Simulation summary

BaSrHf2O6 in R3
functional: DD-RSH-CAM
theoretical bandgap: 7.55 eV

tetragonal FeSi2 in P4/mmm, no. 123, -1% uniaxial strain parallel to [001]
functional: HSE06 hybrid DFT
theoretical bandgap: 0.00 eV
experimental value: unstrained FeSi2 (β, Cmce): band gap = 0.87 eV (pseudo-direct, approximate)

tetragonal VMo2 in I4/mmm, no. 139
functional: HISS
theoretical bandgap: 0.00 eV

hexagonal WMo2Se2Te4 in P-6m2, no. 187, -4.5% equibiaxial strain in (0001), other strain components zero
functional: mBEEF
theoretical bandgap: 0.37 eV

monoclinic In4Al2NP5 in Pm, no. 6
functional: r2SCAN+SOC
remark: doubtful: the gap is so narrow that the bands may be crossed or inverted
theoretical bandgap: 0.06 eV

tetragonal Ag2CdPbTe4 in I-42m, no. 121
functional: HSE06 hybrid DFT
theoretical bandgap: 0.00 eV

monoclinic HfSn3O8 in C2/m, no. 12
functional: HSEsol
theoretical bandgap: 3.64 eV

trigonal ScGa4AlAs6 in P3m1, no. 156, using the ScGa4AlP6 cell parameters
functional: DD-RSH-CAM
theoretical bandgap: 1.50 eV

monoclinic Ga2S2Se in Cc, no. 9, under biaxial strain of -2% in the (001) plane
functional: DFT (PBEsol)
theoretical bandgap: 1.62 eV

trigonal BaCa2SrNb2O9 in P-3m1, no. 164
functional: HSE06 hybrid DFT
theoretical bandgap: 4.64 eV

trigonal NaFeO6I in P312, no. 149
functional: PBEsol+SOC
theoretical bandgap: 0.00 eV

rhombohedral ZnAl4P4S in R3m, no. 160, using the ZnGa4P4S cell parameters
functional: DD-PBE0
theoretical bandgap: 2.40 eV

L21 TaCo2Al, -2.25% uniaxial strain parallel to [110]
functional: WC
theoretical bandgap: 0.00 eV

Si3Ge2Sn in P3m1, -2.4% uniaxial strain along [0001]
functional: HSE06 hybrid DFT
theoretical bandgap: 0.51 eV

trigonal Rb2LiAlF6 in P-3m1, no. 164, under biaxial strain of -2% in the (11-20) plane
functional: HSE06 hybrid DFT
theoretical bandgap: 9.32 eV

tetragonal SrAcAlO4 in I4mm, no. 107
functional: DFT (PBEsol)
theoretical bandgap: 3.11 eV

rhombohedral Al5PBi2Sb2 in R3m, no. 160
functional: DFT (PBEsol)
theoretical bandgap: 0.00 eV

Al4CO4 in Cmc21, +1.5% uniaxial strain along [001]
functional: DD-RSH-CAM
theoretical bandgap: 6.60 eV

monoclinic ordered Cd0.25Hg0.75O in Pm, no. 6
functional: HISS
theoretical bandgap: 1.75 eV

hexagonal Ti3Pt2CoAl3 in P-62m, no. 189
functional: mBEEF
theoretical bandgap: 0.00 eV

hexagonal Mg5ZnO6 in P-6m2, no. 187, under biaxial strain of +2% in the (11-20) plane
functional: DD-r2SCANH
theoretical bandgap: 5.92 eV

rhombohedral CaIn2SnO6 in R3, no. 146
functional: v2-sregTM
theoretical bandgap: 2.04 eV

cubic Ba2AuCu in Fm-3m, no. 225, using the Ca2AuCu cell parameters
functional: LDA (VWN)
theoretical bandgap: 0.00 eV

cubic TiTaWGa in F-43m, no. 216
functional: r2SCAN meta-GGA
theoretical bandgap: 0.00 eV